Simulation summary

Task: estimate the HSE result for Ba3Sc2NbO9 (No. 164).
Answer: computed energy gap 0.00 eV